DFT results

According to PET-OMat-S (machine-learned potential), InAlB2N4 (space group Pmm2) has an isotropic shear modulus μ (Hill approximation) of 131.4 GPa, a Young's modulus (Voigt–Reuss–Hill average) of 329.1 GPa, a polycrystalline Poisson's ratio ν (Hill average) of 0.253, a polycrystalline longitudinal sound velocity of 8.944 km/s, a v$_{t}$ (polycrystal) of 5.145 km/s and a Debye temperature derived from elastic moduli of 812.5 K.
According to vdW-DF2, MgO$_{4}$SnZn$_{2}$ (space group Pmm2) has a mean atomic volume of 15.2 Å³ per atom.